Computed values

Task: estimate the ωB97X-D3(BJ) result for the transition state of the gas-phase protolysis Ir(EtCp)(chd) + HCOOH → Ir(HCOO)(chd) + EtCpH (singlet path; EtCpH: 1-ethylcyclopentadiene, chd: 1,3-cyclohexadiene).
Answer: d(Ir–C) of the breaking bond 2.24 Å, Ir–C Mayer BO (bond being broken) 0.84, d(H–O) of the breaking bond 1.25 Å, H–O Mayer BO (bond being broken) 0.44, d(Ir–O) of the forming bond 2.15 Å and BO_Mayer(Ir–O) of the forming bond 0.35

Q: What does PBE0-D3(BJ)//ωB97X-D3(BJ) give for electron-impact ion-pair formation from gas-phase MoO₂(NH₂)₂ yielding MoO₂(NH₂)⁺ and NH₂⁻ (remark: not checked against measurements)?
A: The thermodynamic energy threshold E_thr at 0 K is 11.72 eV.

Q: What does r2SCAN+rVV10 give for the etch step (*O)3SiH + H2O(g) → (*O)3Si(OH) + H2(g) (H2O replacing H) on α-cristobalite SiO2(101) with 4.9 Si-H per nm² (1.63 nm² cell)?
A: The Si-O distance at the transition state (a bond that the reaction forms) is 1.84 Å, the H-H distance at the transition state (a bond that the reaction forms) is 1.13 Å, the scissile O–H bond length in the transition structure is 1.13 Å, the scissile Si–H bond length in the transition structure is 1.69 Å and the lower-bound value of the transition structure's imaginary frequency is 1162 cm^-1.

Task: estimate the PBE0-D3(BJ)//ωB97X-D3(BJ) result for the product complex of the gas-phase ligand exchange TiF4 + AlCl3 → TiClF3 + AlCl2F (singlet) (remark: not checked against measurements).
Answer: enthalpy minus the summed enthalpies of the isolated reactants, all at 298 K -99.9 kJ mol⁻¹